formula, space group, method, unit-cell edge length a [Å], lattice parameter b [Å], unit-cell edge length c [Å]
Al1 As4 In5 P2, P1, r2SCAN, 4.216, 8.435, 9.437